{"compound": "ThSbSe", "space_group": "P4/nmm", "method": "r2SCAN+rVV10", "mass per unit volume [g/cc]": 9.02, "ΔE vs. competing phases [meV/atom]": 26, "cohesive energy per atom [eV/atom]": 5.42, "electronic density of states at the Fermi level N(E_F) [per eV per atom]": 0.43}
{"compound": "Ba2NdSbO6", "space_group": "R-3", "method": "r2SCAN", "ε_inf": 4.02, "min ω_opt(Γ) [cm-1]": 31, "highest phonon frequency at Γ with the non-analytical term correction [cm-1]": 741, "average polar-mode frequency ⟨ω⟩ [cm-1]": 131}
{"compound": "Cs2VOF5", "space_group": "I4mm", "system": "gap: HSE06, wavelength: 247, thickness: 500", "method": "r2SCAN with independent particles and HSE06's gap, where absorption reaches 1 per μm", "photon energy at which the absorption coefficient reaches 1 μm⁻¹ [eV]": 5.88}
{"compound": "bromine nitrate (NO3Br)", "space_group": "P21", "method": "HSE06", "calculated bandgap energy [eV]": 3.89}
{"compound": "PbTa2V2O11", "space_group": "Cm", "method": "r2SCAN, static, by perturbation theory", "d_powder(ω = 0) [pm/V]": 4.85, "static SHG coefficient d for parallel polarizations in the optimal direction [pm/V]": 8.94}
{"compound": "FeSiSe", "space_group": "Pmn21", "method": "r2SCAN, of the electrons alone", "optical refractive index": 4.551, "birefringence δ": 0.427}
{"compound": "AgCu5S4", "space_group": "P-4", "method": "r2SCAN", "ΔE_f [eV/atom]": -0.22}
{"compound": "BaSr2GeO5", "space_group": "I4/mcm", "system": "temperature: 300", "method": "Boltzmann equation in PET-MAD, on a structure that the potential relaxed and DFT didn't", "average phonon thermal conductivity at 300 K from Boltzmann transport with an ML potential [W/(m·K)]": 2.22, "lattice thermal conductivity along the most conductive direction at 300 K from the Boltzmann transport equation with a machine-learned potential [W/(m·K)]": 2.27, "smallest eigenvalue of κ_lat (ML potential, phonon BTE, T = 300 K) [W/(m·K)]": 2.19, "ratio of maximum to minimum directional lattice thermal conductivity at 300 K from the Boltzmann transport equation with a machine learning interatomic potential": 1.04, "isotopically pure mean κ_L at 300 K (MLIP, BTE) [W/(m·K)]": 2.23, "average phonon linewidth as a percentage of frequency at 300 K from a BTE calculation with a machine learning potential (MLP) [%]": 3.2}